Calculated properties

HSE06-D3(BJ)//r2SCAN+rVV10 with a CCSD(T) cluster correction run on α-cristobalite SiO2(101) with 4.9 NH2 per nm², etch step (*O)3SiF + HF(g) → (*O)2SiF2 + *OH (HF breaking the Si-O back bond), 1.63 nm² cell (remark: r2SCAN+rVV10 missed its lab check on barriers; the surface is metastable, as it has a lower form) finished: forward barrier from the adsorbed state = 1.65 eV, ETS (relative to separated reactants) = 1.04 eV, energy barrier for the reverse reaction = 0.81 eV
RPBE//r2SCAN+rVV10 run on dimerized Ge(100)-(2×1) with one terminal Ge-F bond per dimer atom, etch step Br2(g) → Br (on a further Ge and a further Ge) + Br (on the site's own Ge), with the surface's Ge-Ge parted, and Ge-F formed (the first reaction of Br2 near the Ge-Ge back bond of (*Ge)2GeF2; once the site has reacted with 1 F2), periodic slab with a lateral area of 1.28 nm² (remark: r2SCAN+rVV10 missed its lab check on barriers; another bond may react more easily) finished: forward barrier from the adsorbed state = 0.59 eV, ETS (relative to separated reactants) = 1.02 eV, energy barrier for the reverse reaction = 1.24 eV, overall energy barrier (largest rise from any state to a later one) = 1.02 eV
RPBE//r2SCAN+rVV10 run on amorphous Si3N4 with 4.3 NH2 and 4.3 NH per nm², reaction NH2* + H2S → SH* + NH3 (surface group's replacement), periodic cell with a 1.16 nm² cross section (remark: not checked against measurements; a higher saddle may lie on the way; its edge-sharing tetrahedra may be unusually reactive; one patch of a glass that a learned potential made) finished: forward barrier from the adsorbed state = 0.99 eV, energy of the transition state with respect to the infinitely separated reactants = 0.98 eV
HSE06-D3(BJ)//r2SCAN+rVV10 run on Si₀.₅Ge₀.₅(100)-2×1 capped with one Cl per dimer atom, etch step (*Ge)(*Si)GeCl2 + Cl(g) → (*Si)GeCl3 + *Ge• (Cl• breaking the Ge-Ge back bond; once the site has reacted with 1 Cl2), at a site where one Ge atom starts bonded to Cl at 2.18, Cl at 2.27, Si at 2.44, Ge at 2.53 Å, 1.22 nm² cell (remark: this method missed its lab check on barriers; includes the strain of a crowded layer; one random arrangement of the alloy; semilocal DFT tends to lower or remove radicals' barriers; the saddle may be that of another motion) finished: activation energy Ea, referenced to the adsorbed state = 0.17 eV, energy barrier for the back reaction = 1.83 eV
RPBE//r2SCAN+rVV10 run on Si(100)-2×1 with each dimer capped by one NH₂ and one H and all NH₂ aligned along one side of the row, etch step (*Si)2(*SiH)Si(NH2) + HF(g) + HF(g) → (*Si)2SiF(NH2) + *SiH2 + HF(g) (HF breaking the Si-Si dimer bond, with a second HF as the proton's relay), periodic slab with a lateral area of 1.18 nm² (remark: r2SCAN+rVV10 missed its lab check on barriers; a higher saddle may lie on the way; the relay never takes the proton) finished: forward barrier from the adsorbed state = 1.79 eV, ETS (relative to separated reactants) = 0.85 eV, reverse barrier height (from an intermediate state) = 1.81 eV